Q: What does HSE06 give for platinum substituting for gallium (Pt_Ga) in GaN (charge 0, spin 3/2, about C3v symmetry, nucleus: Ga with 4 N at 1.93 to 1.95 Å, 3.2 Å from the atom with the most spin, mean of 3 alike) (remark: the sign means little, as η is near 1)?
A: The quadrupole coupling eQVzz/h of ⁶⁹Ga is 4.71 MHz and the field-gradient asymmetry η is 0.97.